Simulation summary

formula & space group & method & remark & formation energy [eV/atom] \\
\hline
V$_{4}$Rh intermetallic & C2/m, no. 12 & rev-vdW-DF2 & doubtful: it includes the strain energy of another functional's geometry & -0.23 \\
BaInGa$_{2}$Ge (barium indium gallium germanide) & C2, no. 5 & DFT-LDA & doubtful: it includes the strain energy of another functional's geometry & -0.41 \\